HfSnTe4 [P3m1], Pb substituting for Sn, 1 in 4
functional: HSE06+D3(BJ)
remark: doubtful: it includes the strain energy of another functional's geometry
substitution energy E_sub: 0.83 eV

NbCoAl [I4mm], Ti dopant on a Nb site (Ti_Nb), substituted fraction x = 1/9
functional: DFT (r2SCAN)
substitution energy E_sub: -0.30 eV

WTiSi3C5 [P3m1], N dopant on a C site (N_C) (next to 1 Si and 3 Ti), substituted fraction x = 1/20
functional: GAM
remark: doubtful: the cells may differ in a second way, such as a distortion that only some of them made, so their differences needn't come from the stated change
substitution energy E_sub: -2.43 eV

Al6C3N2 [R-3m], Se dopant on a N site (Se_N), substituted fraction x = 1/8
functional: r²SCAN+D4
remark: doubtful: it includes the strain energy of another functional's geometry
substitution energy E_sub: 3.44 eV

Ga4Al3P7 [Imm2], In dopant on a Ga site (In_Ga) (site 2 of 2), substituted fraction x = 1/8
functional: DFT (PBEsol)
substitution energy E_sub: 0.50 eV

FeAl6Si2 [P-62m], Ga dopant on a Si site (Ga_Si), substituted fraction x = 1/6
functional: DFT (r2SCAN)
substitution energy E_sub: 0.01 eV

C14 Be2W [P63/mmc], Ta dopant on a W site (Ta_W), substituted fraction x = 1/12
functional: DFT (PBEsol)
substitution energy E_sub: 0.27 eV

TaSi2 (tantalum disilicide) [P3112], Sb dopant on a Ta site (Sb_Ta), substituted fraction x = 1/9
functional: OFR2
remark: doubtful: it includes the strain energy of another functional's geometry
substitution energy E_sub: 5.61 eV

Ta3Sn [Pm-3n], Ni dopant on a Ta site (Ni_Ta), substituted fraction x = 1/24
functional: MACE-MPA-0 (machine-learned potential)
substitution energy E_sub: 0.32 eV

ScIn2AlN4 [P2/m], Ge substituting for Al, 1 in 4
functional: DFT (LDA)
remark: doubtful: it includes the strain energy of another functional's geometry
substitution energy E_sub: 3.27 eV

CdHg3ZnTe5 [R3m], Se dopant on a Te site (Se_Te) (site 4 of 5), substituted fraction x = 1/20
functional: PET-OMat-S (machine-learned potential)
substitution energy E_sub: -0.07 eV

Na2AcYSe4 [P2/m], Cd dopant on a Na site (Cd_Na) (site 1 of 2), substituted fraction x = 1/8
functional: hybrid DFT (HSE06)
substitution energy E_sub: 2.66 eV

orthorhombic silicon disulfide, Ru dopant on a Si site (Ru_Si), substituted fraction x = 1/16
functional: PET-OMat-S (machine-learned potential)
remark: doubtful: it includes the strain energy of another functional's geometry
substitution energy E_sub: 3.03 eV

Ge7Si5C2 [R3m], Ga substituting for Ge (site 7 of 7), 1 in 21
functional: hybrid DFT (HSE06)
substitution energy E_sub: 0.39 eV

SrSi2-type barium disilicide, Ge dopant on a Si site (Ge_Si), substituted fraction x = 1/32
functional: r²SCAN+D3(BJ)
substitution energy E_sub: -0.19 eV

USbTe [P4/nmm], Re dopant on a U site (Re_U), substituted fraction x = 1/8
functional: DFT (PBEsol)
remark: doubtful
substitution energy E_sub: 3.75 eV

CaMgY2 [P4mm], W dopant on a Ca site (W_Ca), substituted fraction x = 1/8
functional: optB86b-vdW
remark: doubtful: it includes the strain energy of another functional's geometry
substitution energy E_sub: 2.73 eV

NaCl-type tin selenide, Cu dopant on a Sn site (Cu_Sn), substituted fraction x = 1/16
functional: r²SCAN+rVV10+SOC
remark: doubtful: the cells may differ in a second way, such as a distortion that only some of them made, so their differences needn't come from the stated change
substitution energy E_sub: 0.73 eV

BeHg3Te4 [Amm2], Au dopant on a Hg site (Au_Hg) (site 2 of 2), substituted fraction x = 1/12
functional: PET-MAD-S 1.6 (machine-learned potential)
substitution energy E_sub: 0.51 eV

K2LiScCl6 [I4/m], Ba dopant on a K site (Ba_K), substituted fraction x = 1/10
functional: PET-OMat-S+D3(BJ) (machine-learned potential)
substitution energy E_sub: -1.59 eV

La5Rh2Bi [Fmmm], Pb substituting for Bi, 1 in 4
functional: PET-MAD-S 1.6+D3(BJ) (machine-learned potential)
remark: doubtful
substitution energy E_sub: 0.60 eV

OsSi2 (osmium disilicide) [Cmce], Ru dopant on an Os site (Ru_Os) (site 2 of 2), substituted fraction x = 1/8
functional: DFT (r2SCAN)
substitution energy E_sub: -0.25 eV

Hf2Si (dihafnium silicide) [I4/mcm], Cu dopant on a Hf site (Cu_Hf), substituted fraction x = 1/16
functional: DFT (r2SCAN)
substitution energy E_sub: 2.82 eV

RuIrNi2Al4 [R-3m], Cu substituting for Ir, 1 in 4
functional: PET-MAD-S 1.6 (machine-learned potential)
substitution energy E_sub: 1.42 eV

Ba2Nb5O9 [P4/mmm], Na dopant on a Nb site (Na_Nb) (5-fold site), substituted fraction x = 1/10
functional: rev-vdW-DF2
remark: doubtful: it includes the strain energy of another functional's geometry
substitution energy E_sub: 1.10 eV

V2GaC [P63/mmc], Fe substituting for Ga, 1 in 8
functional: DFT (PBEsol)
substitution energy E_sub: 1.27 eV

Ga2Te5 (digallium pentatelluride) [I4/m], Al dopant on a Ga site (Al_Ga), substituted fraction x = 1/16
functional: SCAN+rVV10
remark: doubtful: it includes the strain energy of another functional's geometry
substitution energy E_sub: -0.42 eV

TaW4Mo [P21/m], Ti substituting for Ta, 1 in 4
functional: hybrid DFT (HSE06)
substitution energy E_sub: 0.11 eV

LaSe2 (lanthanum diselenide) [C2/m], S dopant on a Se site (S_Se) (next to 4 La and 1 Se), substituted fraction x = 1/16
functional: DFT (r2SCAN)
substitution energy E_sub: -0.28 eV

ZnIn2SSe3 [P1], Br dopant on a Se site (Br_Se) (site 2 of 3), substituted fraction x = 1/15
functional: DFT (PBEsol)
substitution energy E_sub: 0.67 eV

Cu2Sb-type manganese aluminum germanide, Co dopant on an Al site (Co_Al), substituted fraction x = 1/8
functional: DFT (r2SCAN)
substitution energy E_sub: 0.57 eV

B2 PdAl, Pt dopant on an Al site (Pt_Al), substituted fraction x = 1/16
functional: DFT (PBEsol)
remark: doubtful
substitution energy E_sub: 0.57 eV